Simulation summary

When an ordered monolayer of the carboxylic acid C13H10O2 (R-COOH → RCOO* + ½ H2, R = biphenyl-4-yl) on bare Co(0001) (3.17 molecules per nm², 1 per cell) is calculated with optB88-vdW on rev-vdW-DF2 geometries (remark: not checked against measurements), the reaction energy per molecule (from the uncoated surface and the gas, negative if favourable) is -1.91 eV.
When a H_i-O_As pair in GaAs (charge 0, C3v symmetry, local vibrational mode: the 2nd highest of 4, shared by the defect's O and H, 2-fold degenerate) is calculated with HSE06 at r²SCAN's lattice (remark: the cell may be too small), the harmonic wavenumber (64-site cell, one k-point) is 447 cm-1.
When hydrolysis of the Hf–O bond in the HfO2 cluster model Hf(OH)3-OHf(OH)3 by H2O in aqueous solution (hydrolytic cleavage in neat water with 6 additional explicit waters) is calculated with ωB97M-V/C-PCM//B3LYP-D4 (remark: this method missed its lab check; the change with temperature is unreliable; the metal has fewer neighbors than in many solids, so may react far more easily than its film; the metal may hold too few waters; ωB97M-V's barriers on metals are below measured ones; forms with a further bridge, which can be much lower, were left out), the log10 of the Eyring rate per bond in s⁻¹ (80 °C, in pure water) is 6.6 and the log10 of the Eyring rate per bond in s⁻¹ (160 °C, in pure water) is 7.8.
When an O atom (of a hydroxyl; neighbours Zn at 1.99 Å (which has 4 O), In at 2.27 Å (6 O), In at 2.36 Å (6 O); H at 0.967 Å; 0.97 Å from the defect) at interstitial H (charge +1; as a hydroxyl; nearest metals Zn at 2.4 Å, In at 2.6 Å, In at 2.7 Å, Zn at 2.9 Å and Zn at 3.0 Å) in amorphous In-Ga-Zn oxide (In:Ga:Zn = 1:1:2) is calculated with r²SCAN with half a core hole (remark: such values missed their lab check; a learned potential made the glass), the shift of the onset of the O K-edge absorption (relative to the same atom without the defect) is 2.61 eV and the shift of the centroid of the O K-edge absorption (relative to the same atom without the defect) is 1.29 eV.
When F_i in MoC [P-6m2, hexagonal] (p(HF) = p(H2) = 1 bar, assuming no compound formation) is calculated with r²SCAN (remark: not checked against measurements), the log10 of the solubility in F atoms per host atom (100 °C) is -70.1, the log10 of the solubility in F atoms per host atom (400 °C) is -40.9 and the log10 of the solubility in F atoms per host atom (800 °C) is -27.3.
We ran RPBE on InAs [F-43m] (in shear on (111) along [11-2], other stresses relaxed) (remark: the same calculation in r2SCAN missed its lab check) and found that its ideal shear strength (first peak of the true stress) is 3.40 GPa.
We ran r²SCAN+rVV10//rev-vdW-DF2 on the elementary step PH2* + * → PH* + H* on NiAl(100) with Al termination (remark: not checked against measurements) and found that its reaction energy (each species adsorbed separately) is -0.94 eV.
When Bi diffusion via vacancies in CoSi2 [Fm-3m, cubic] (occupying the Si lattice site, associated with a missing Si atom) is calculated with r²SCAN (remark: this method missed its lab check), the activation energy of diffusion at a fixed vacancy concentration is 0.55 eV.
When the reaction Ga(CH3)3(g) + H* → Ga(CH3)2* + CH4(g) (exchange with a surface group; the molecule's C atom bonds to the surface group's H atom, and the rest of the molecule stays on the surface) at a surface In atom on H-precovered InN(0001) (θ(H) = 3/4, in-plane cell area 1.30 nm²) is calculated with transition-state theory on HSE06-D3(BJ)//r²SCAN+rVV10 (remark: not checked against measurements; the barrier may be largely the molecule's release from another site), the log10 of the rate of crossing the barrier in s⁻¹ (from the gas at 1 Torr, per free site, 400 °C) is -1.9, the log10 of the rate of crossing the barrier in s⁻¹ (from the gas at 1 Torr, per free site, 550 °C) is -1.6, the log10 of the rate of crossing the barrier in s⁻¹ (from the gas at 1 Torr, per free site, 700 °C) is -1.3, the log10 of the rate constant of crossing the barrier in s⁻¹ (from the adsorbed state, 400 °C) is 2.3, the log10 of the rate constant of crossing the barrier in s⁻¹ (from the adsorbed state, 550 °C) is 4.1 and the log10 of the rate constant of crossing the barrier in s⁻¹ (from the adsorbed state, 700 °C) is 5.3.
When a Cu_i-Zr_Hf pair in m-HfO2 (charge +2, spin 1/2, about C1 symmetry, nucleus: Hf with 7 O at 2.04 to 2.23 Å and 1 Cu at 2.55 Å, 2.55 Å from the atom with the most spin, the higher in isotropic coupling's size of 2 such) is calculated with PBEsol on HSE06 geometries, the net spin on the atom (in its Voronoi cell) is -0.005 electrons.
We ran PBEsol ΔSCF on r²SCAN+rVV10 geometries on an O atom (bonded to C, and to Si of the surface; one of 2 alike) of intact adsorbed CoCp(CO)2 on beta-Si3N4 (0001) (clean surface) (adsorbed at a surface density of 0.67 × 10¹⁴ per cm²) (remark: not checked against measurements; the surface is metastable, as it has a lower form) and found that its core-level O 1s binding-energy shift (relative to O bonded to C in gaseous CoCp(CO)2) is -1.08 eV.
When Rh(cyclo[CCH2CH2CHCHCH2CH2CH]) on Rh(211) with an O areal density of 15.0 nm⁻² (supercell area of 1.07 nm²) is calculated with rev-vdW-DF2 (remark: the surface itself rearranges; the search may have missed a lower arrangement of the layer), the net Bader charge on the adsorbate is 0.87 e, the work function change on adsorption is -1.74 eV and the highest harmonic wavenumber of the adsorbate is 3035 cm-1.